Simulation summary

LAK on r2SCAN geometries predicts that an O atom (bonded to 2 In and 1 Ga; 3.55 Å from the defect) at interstitial H (charge -1; as a hydroxyl; nearest metals In at 2.6 Å, In at 2.8 Å, In at 2.9 Å, Ga at 3.0 Å and In at 3.1 Å) in amorphous oxide with a metal composition of In:Ga:Zn = 2:2:1 (remark: such values missed their lab check; a learned potential made the glass; the structure isn't a minimum in HSE06; metals trap two of the electrons, and in HSE06 such forms are almost never as stable as charge +1; includes a lasting rearrangement of the glass) has a ¹⁷O quadrupole coupling constant (C_Q) of 5.73 MHz.
optB88-vdW//r2SCAN+rVV10 predicts that the reaction [C2H3O2]* + HfCl4 → Cl* + [C2H3O2]HfCl3* at a full inhibitor layer of acetic acid (bound by AcOH → C2H3O2* + ½ H2; 7.4 per nm²) on clean W(110) surface (1.48 nm² cell) (remark: not checked against measurements; a chelated product may be lower) has a reaction energy from the separated reactants to the adsorbed products of -1.11 eV.
RPBE//rev-vdW-DF2 predicts that an adlayer of CH3C on Si-terminated TaSi2(10-12) (1.53 nm² cell) (remark: not checked against measurements) has an E_form per adsorbate (mean, 0.7 nm⁻², reference states CH4(g), H2(g)) of 2.03 eV, an E_form per adsorbate (mean, 2.6 nm⁻², reference states CH4(g), H2(g)) of 2.08 eV, an E_form per adsorbate (mean, 3.9 nm⁻², reference states CH4(g), H2(g)) of 2.20 eV, an E_form per adsorbate (mean, 4.6 nm⁻², reference states CH4(g), H2(g)) of 2.32 eV, an E_form per adsorbate (mean, 6.5 nm⁻², reference states CH4(g), H2(g)) of 2.61 eV and an E_form per adsorbate (mean, 9.2 nm⁻², reference states CH4(g), H2(g)) of 3.00 eV.
r2SCAN gives V_O near the Si4O5N2/Si(001) interface (0.8 Å into the amorphous Si4O5N2 from interface 1, total charge 0, reaction: among the atoms of Si-Si + H2, a step that breaks H-H and forms Si-H and Si-H) (remark: one path at one site in one model; a more direct path may be much lower; not checked against measurements) an activation energy of the forward reaction of 0.69 eV and a reverse reaction barrier of 2.77 eV.
PBE0-D3(BJ)//ωB97X-D3(BJ) gives the gas-phase DI process e⁻ + CuCl(C2H4) → 2e⁻ + CuCl⁺ + C2H4 (remark: not checked against measurements) a thermodynamic threshold energy at 0 K of 11.65 eV.
r2SCAN+rVV10 predicts that a stack of MoS2, MoS2 and WS2 (bottom to top) in AbA CaC BcB stacking (sites lettered from the bottom, anions in capitals, strained to a common lattice) (remark: not checked against measurements) has an a-axis lattice constant of 3.172 Å, an ε_biax(MoS2 layer) of 0.02 %, an ε_biax(WS2 layer) of -0.04 %, an interlayer binding energy Eb per interface of 21.99 meV/Å^2, a potential step ΔV (upper minus lower vacuum) of 141.4 mV and an out-of-plane 2D polarization (positive upward) of 1.252 pC/m.
r2SCAN-D4//ωB97X-D3(BJ) predicts that the gas-phase dissociative electron attachment e⁻ + IrMeCl2 → IrMeCl⁻ (rearranged) + Cl (remark: not checked against measurements; a ground state's spin is unsure) has a thermodynamic threshold energy at 0 K of 1.43 eV.
ωB97M-V//PBE0-D3(BJ) gives the gas-phase reaction P(NH2)3 → P(NH2)2 + NH2 (remark: not checked against measurements) a bond dissociation enthalpy, ΔH_298 of 349.9 kJ/mol, a Gibbs free energy change of the reaction at 298 K and 1 bar of 298 kJ/mol, a Gibbs free energy change of the reaction at 500 K and 1 bar of 263 kJ/mol and a Gibbs free energy change of the reaction at 700 K and 1 bar of 229 kJ/mol.
r2SCAN gives Si-site As at the commensurate tetragonal WSi2(110)/TiN(111) heterointerface, N-terminated on the TiN side (one solute atom per 0.71 nm², matched at 4:9 surface cells, rotated by 0.2°, TiN strained by 1.2% and 0.4%) (remark: this method missed its lab check; an idealized interface, with no sites tried inside the TiN) a ΔW_sep per solute atom (Rice-Wang), solute on the WSi2 fracture surface, negative for embrittlement of -1.55 eV and a segregation-induced change in W_sep per unit area (solute staying on the WSi2 fracture surface) of -0.35 J m⁻².
rev-vdW-DF2//r2SCAN+rVV10 gives AlCl3 adsorbed on hydroxylated MgO(111), with 13.1 bridging OH per nm² (coverage 1.09 per nm², intact) (remark: not checked against measurements; counts from the monomer, though the vapour can be largely dimers) an adsorbate binding energy Eb (more negative = stronger binding) of -2.68 eV.
r2SCAN+rVV10 predicts that wurtzite GaN co-doped with Ca (8.33% of cation sites) and Zr (8.33% of cation sites) (stress-free, one quasi-random Ga40Ca4Zr4N48 cell, lowest unconstrained path found for polarization reversal in 48 formula units) has a VTS per cation of 24.61 Å³, a saddle-point c/a ratio of 1.604 and a computed band-gap energy (at the transition state) of 1.99 eV.
r2SCAN predicts that an O atom (bonded to 3 In and 1 Zn; 3.89 Å from the defect) at an O vacancy holding one H (charge -1; as H on metal; the missing O was bonded to 1 In and 3 Zn; nearest metals Zn at 1.6 Å, Zn at 1.8 Å, In at 2.0 Å, Zn at 2.2 Å and Zn at 3.1 Å) in amorphous In-Ga-Zn oxide (In:Ga:Zn = 5:1:6) (remark: such values missed their lab check; a learned potential made the glass; it may ionize in a larger cell; metals trap two of the electrons, and in HSE06 such forms are almost never as stable as charge +1) has a ¹⁷O quadrupole coupling constant (C_Q) of -1.71 MHz and an EFG asymmetry parameter η of 0.35.
r2SCAN+rVV10//rev-vdW-DF2 gives the reaction Si3H8* → SiH3SiH2* + SiH3* on Mo/Si-terminated tetragonal MoSi2(110) (remark: the same calculation in rev-vdW-DF2 missed its lab check; it probably has a faster way to split) a transition-state energy referenced to the vapor-phase reactant of -3.27 eV.
PBEsol on r2SCAN geometries predicts that an O vacancy (3.8 Å into the orthorhombic Hf0.5Zr0.5O2 from the electrode's outer plane that the polarization points away from; nearest its centre are Zr at 1.9 Å, Hf at 2.0 Å and Zr at 2.1 Å) in a stack of orthorhombic-phase Hf0.5Zr0.5O2 with TiN(111) top and bottom electrodes and 5.6 O atoms added per nm² (remark: atoms' shifts narrowly missed their lab check; one small model of the interface; the oxide has a head-to-head domain wall) has an average initial-state O 1s BE shift due to the defect for 2 atoms 2.7 Å from its center of 0.08 eV, an average initial-state O 1s BE shift due to the defect for 2 atoms 2.9 Å from its center of 0.03 eV, an initial-state Hf 4f BE with the defect minus that without it, for one atom 3.0 Å from the defect center of -0.12 eV, an initial-state O 1s BE with the defect minus that without it, for one atom 3.3 Å from the defect center of 0.03 eV, an initial-state O 1s BE with the defect minus that without it, for one atom 3.5 Å from the defect center of 0.01 eV and an initial-state O 1s BE with the defect minus that without it, for one atom 3.6 Å from the defect center of -0.09 eV.
r2SCAN on r2SCAN+rVV10 geometries gives a surface Al atom (bonded to 3 O, and to N of the adsorbate; 0.3 Å above the adsorbate-free surface's top heavy atom) beside intact adsorbed SiH2(NHtBu)2 on bare, unpassivated (0001) surface of the α polymorph of Al2O3 (coverage 0.73 per nm²) (remark: partly dissociated, with a bond stretched by over 18%; a bond of the surface opens) a Q_Bader of Al (ground state) of 2.46 e and a net Bader charge of the core-ionized aluminum atom, core-hole charge included of 2.92 e.
r2SCAN+rVV10 predicts that a freestanding (110)-oriented ZrO2 thin film 8 cation layers thick, cut from the ferroelectric orthorhombic Pca2_1 phase (polar axis c, with 4 H2O taken up on each face per 37 Å² cell) (remark: this method missed its lab check) has a surface energy (mean of both faces, relative to the crystal and free H2O at 0 K) of -0.67 J m⁻² and an energy of adsorption on the initially bare film, per H2O (negative when energetically favoured) of -1.482 eV.